Calculated properties

crystal, space group, system, functional, remark, total (electronic + ionic) dielectric constant, experiment
Ba2ZrTiO6, P4mm, -, GGA-PBEsol, -, 53.1, -
Al3 O6 Sc1, "R3, rhombohedral", -, GGA-PBEsol, -, 12.9, -
vacancy-ordered double perovskite rubidium hexachlorostannate(IV), -, uniaxial [110] strain of -1.5%, GGA-PBEsol, -, 7.7, -
Al2BN3, P3m1, -, GGA-PBEsol, -, 10.9, -
Ga2 In1 N6 Sc3, "P3m1, trigonal", -2.4% (0001) biaxial strain, r²SCAN, -, 36.6, -
rock-salt SrO, Fm-3m, -2% uniaxial strain along [001], GGA-PBEsol, -, 19.4, "unstrained SrO (cubic, Fm-3m): static permittivity 13.3"
Sc2GaAlN4, R3m, at 6 GPa, GGA-PBE, -, 42.4, -
lithium hydrogen difluoride, "R-3m, rhombohedral", -, GGA-PBE, doubtful, 11.8, -
anti-CdCl2-type Cs2O, R-3m, -, GGA-PBEsol, -, 12.2, -
Ga1 In5 P6, "P31m, trigonal", -, GGA-PBE, doubtful, 14.0, -
ordered YSc0.5In0.5N2, "C2/m, monoclinic", -, GGA-PBEsol, -, 49.3, -
3C-carborundum, "F-43m, cubic", +2% (001) biaxial strain, GGA-PBEsol, -, 10.6, "unstrained SiC (3C, F-43m): static permittivity 10"
Ge1 Li2 S4 Sr1, "I-42m, tetragonal", -, LDA, -, 9.5, -
zinc-blende aluminium phosphide, -, -, LDA, -, 10.5, static permittivity 9.8 (zincblende)
L-antimony(III) oxide fluoride, "Pnma, orthorhombic", -, PBE+D3(BJ), -, 19.7, -
YIn4N5, I4/m, -, GGA-PBEsol, doubtful, 41.4, -
ordered Ge0.25Si0.75C, "P3m1, trigonal", -0.5% (0001) biaxial strain, GGA-PBEsol, -, 10.6, -
Cd1 In1 O4 Sc1, "R3m, rhombohedral", external pressure of 2.5 GPa, GGA-PBEsol, -, 12.7, -
Mo1 Se1 Te1, "P6_3mc, hexagonal", -1% (0001) biaxial strain, PBE+D3(BJ), -, 17.7, -
Bi1 K2 O6 Ta1, "Fm-3m, cubic", -, GGA-PBEsol, doubtful, 27.1, -